Calculated properties

## BiMg₄AlTe₄ in R3m
r2SCAN results
mean atomic volume: 33.5 Å^3/atom

## TaNbSe in P4/nmm
r2SCAN+rVV10 results
net magnetic moment μ: 0.00 Bohr magnetons per atom